Compound, Case, Method, Remark, Ionization potential [eV]
WMoSe4, ultrathin sheet, RPBE, -, 5.05
CuCl, sheet, LDA, -, 5.59
SnBiSbTe4, sheet, HSE06@PBE, "doubtful: the step to a band edge, which was taken from another method's bands, may not hold here", 4.96
WMoS4, "ultrathin sheet, +0.75% in-plane biaxial strain", PBE, -, 5.72
WTe2, sheet, HSE06@PBE, -, 4.80
Al2NCl, "ultrathin sheet, +3% in-plane biaxial strain", PBE, -, 5.35
Hf2SSe3, sheet, LDA, -, 5.71
InGaSSe, "ultrathin sheet, +0.75% in-plane biaxial strain", PBEsol, -, 5.85
hafnium disulfide (HfS2), ultrathin sheet, HSEsol, -, 6.92
WPI, "ultrathin sheet, keeping the WPBr lattice", PBEsol, doubtful, 5.81
MnPS3, sheet, HSE06, not the ground state, 6.39
boron antimonide (BSb), ultrathin sheet, r2SCAN+rVV10, -, 4.67
Sb2SeTe2, "ultrathin sheet, +2.4% in-plane biaxial strain", HSE06, -, 5.52
MgBi2Se4, ultrathin sheet, PBEsol, -, 5.16
BiSbSe3, ultrathin sheet, r2SCAN+D3(BJ), doubtful, 5.89
gallium(II) sulfide (GaS), "ultrathin sheet, -0.5% in-plane uniaxial strain perpendicular to the shortest lattice vector", PBE, -, 6.29
MoSeTe, ultrathin sheet, PW91, doubtful, 4.79
zinc gallium selenide (ZnGa2Se4), ultrathin sheet, PBEsol, -, 4.76
B3P2N, ultrathin sheet, PBEsol, -, 4.45
TiSnF8, ultrathin sheet, r2SCAN, -, 11.26
gallium phosphide (GaP), ultrathin sheet, PW91, -, 5.37
CoNiBr4, sheet, PBE, -, 6.06
Zr2SSe3, ultrathin sheet, HSE03, -, 6.91
BN, sheet, PBE, -, 5.82